{"compound": "luzonite-type Ga0.75Al0.25As", "system": "Pd dopant on a Ga site (PdGa), atomically ordered alloy", "method": "DFT (r2SCAN)", "d_min(Pd–As), q = +1 [Å]": 2.45, "distance of the Pd atom from the lattice site, charge +1 [Å]": 0.01, "d_min(Pd–As), q = -2 [Å]": 2.43, "distance of the Pd atom from the lattice site, charge -2 [Å]": 0.07}
{"compound": "amorphous InGaO_x (In/Ga = 1/5)", "system": "O atom (bonded to 3 Ga; 3.12 Å from the defect) at an O vacancy holding one H (charge +1; as H on metal; the missing O was bonded to 3 Ga; nearest metals Ga at 1.5 Å, Ga at 1.9 Å, Ga at 3.4 Å, Ga at 3.6 Å and Ga at 3.6 Å)", "method": "HSE06 on r2SCAN geometries", "remark": "such values missed their lab check; a learned potential made the glass; includes a lasting rearrangement of the glass", "NQCC C_Q for ¹⁷O [MHz]": 7.33}
{"compound": "amorphous Zr2Al2O7", "system": "reaction Al-O + H2 → Al-H + H-O of one molecule with one Al-O bond, at one 1.73 Å bond picked as typical, with the attacked Al bonded to 4 O, and the leaving O to 2 Al and 1 Zr at angles of 117° and 130° to the bond, in the product", "method": "r2SCAN+rVV10", "remark": "a learned potential made the glass; the attacked bond doesn't fully break", "net charge on the attacked Al by Bader partitioning [e]": 2.46, "Bader charge on the leaving O atom [e]": -1.47, "partial charge (Bader) on the attacking H of the molecule [e]": -0.76, "q_Bader(transferred H) [e]": 0.64}
{"compound": "homogeneous gas-phase protolytic reaction between WO2Cl2 and PH3 producing WO2(PH2)Cl and HCl", "method": "PW6B95-D3(BJ)//ωB97X-D3(BJ)", "remark": "the same calculation in ωB97M-V missed its lab check on activation energies", "activation enthalpy at 298 K relative to the separated reactants on the singlet surface [kJ mol⁻¹]": 114.8}